Calculated properties

Crystal  System  Functional  Bader charge on a single O atom at 1.2 Å from the defect centre [e]  Partial charge q from Bader analysis of one O atom 1.9 Å away from the defect center, the lower in signed value of 2 types there [e]  Partial charge q from Bader analysis of one O atom 1.9 Å away from the defect center, the higher in signed value of 2 types there [e]  Bader charge on a single O atom at 2.0 Å from the defect centre [e]  Bader charge on a single O atom at 2.7 Å from the defect centre [e]  Bader charge on a single O atom at 3.0 Å from the defect centre [e]
low quartz (silicon dioxide)  (V<sub>Si</sub> + Sn<sub>Si</sub>) complex, in the q = 0 charge state  DFT (r2SCAN)  -0.10  -1.40  -0.77  -0.75  -1.44  -1.43